First-principles data

formula, system, theory, remark, stable charge state with the Fermi level at the VBM of orthorhombic Hf0.5Zr0.5O2 [e], stable charge q for EF at the CBM of orthorhombic Hf0.5Zr0.5O2 [e]
oxygen interstitial near the interface between orthorhombic Hf0.5Zr0.5O2(100) and amorphous SiO2, "on the a-SiO2 side, 4.8 Å from interface 1, bonds to Si: 2 at charge 0, 2 at charge -2", DFT-HSE06, one site in one model; shallow levels aren't counted; the defect moves or rebonds away from this site; its depth differs with its charge, 0.00, -2